Q: What does r2SCAN meta-GGA give for cesium manganese iodide (space group #194) (+3% biaxial strain in the (0001) plane)?
A: The computed min. direct gap is 2.882 eV.

Q: What does HSE06+D3(BJ) give for CuAu-ordered Ga2AsSb (space group P-4m2)?
A: The computed min. direct gap is 0.692 eV.
Experimentally, GaAs0.5Sb0.5 (alloy, F-43m) has a band gap of 0.81 eV.

Task: estimate the PBE+D3(BJ) result for MgZnAsI (space group P3m1).
Answer: computed min. direct gap 0.550 eV

Q: What does HSE06 hybrid DFT give for SiGe (space group P-3m1)?
A: The computed min. direct gap is 0.679 eV.